formula, symmetry, case, functional, result
ZnGeN2, R3m, -, PET-MAD-S 1.6 (machine-learned potential), E_form -0.19 eV atom⁻¹
BaEuIrZn6, P3m1, constrained to the BaCaIrZn6 lattice, HISS, net spin moment 0.81 μB per atom
Ba3Ca2Nb4O15, P3m1, -, r²SCAN, E_form -3.20 eV atom⁻¹
NaTiSe4, P21/c, "(010) biaxial strain, ε = +2%", LDA, "elastic strain energy 3.634 meV per atom; average in-plane normal stress (+ tensile, − compressive) 1.237 GPa"
Zr4Pd4In2BiSb, I-4, "(001) biaxial strain, ε = +1%", PBEsol, average volume per atom 21.5 Å³ per atom
monoclinic Cu2GeS3, -, -, PBEsol, average volume per atom 17.9 Å³ per atom
CaBiAsO6, P312, -, BLYP, calculated minimum vertical band gap 2.071 eV
TaNb2Ni2Al7, Cm, uniaxially strained by -1.5% along [010], BEEF-vdW, calculated Eg 0.00 eV